When a Cl atom (bonded to W; Cl-W 2.31 Å) of intact adsorbed WCl5 on (2×2) phase of fcc-site O on Ir(111) at 1/4 ML coverage (adsorption density 0.98 nm⁻²) is calculated with r²SCAN+rVV10 (remark: a bond of the surface opens), the vertical offset Δz from the highest non-H atom of the pre-adsorption surface is 3.9 Å.